formula	symmetry	theory	remark	Θ_D (elastic) [K]
KNa2TlCl4	No. 10	PBEsol	-	200.8
CaMgSe2	No. 166	PBEsol	-	347.1
ZnCd3Te4	No. 156	LDA	-	166.9
BaMgBiBr	No. 166	PBEsol	-	173.8
In4GaP4As	Imm2	PET-OMat-S (machine-learned potential)	-	294.6
Tl3OCl	No. 12	rVV10	-	112.5
Cu2MnSiSe2Te2	Fmm2	PBEsol	-	232.4
Ga2AlBN4	No. 111	LDA	-	823.9
RbNaZn2P2	P-3m1	PBEsol	-	326.0
SrPdO3	P6322	SG4	-	376.4
VFe3	Pm-3m	PBEsol	doubtful	544.5
CrCuSe4	No. 10	MACE-MPA-0 (machine-learned potential)	-	223.0